Simulation summary

| Formula | System | Theory | Remark | Smallest-magnitude principal value of the ²⁹Si hyperfine tensor [MHz] | Median-magnitude eigenvalue of A(²⁹Si) [MHz] | ²⁹Si principal hyperfine coupling constant of largest magnitude [MHz] |
|---|---|---|---|---|---|---|
| diamond cubic Si | Te<sub>Si</sub>, charge +1, spin 1/2, about Td symmetry, nucleus: Si with 4 Si at 2.35 to 2.36 Å, 3.87 Å from the atom with the most spin, mean of 12 alike | DFT-HSE06 | probably depends on the cell's size; sensitive to the k-mesh; the isotropic part lacks core polarization | -1.53 | -1.66 | -3.32 |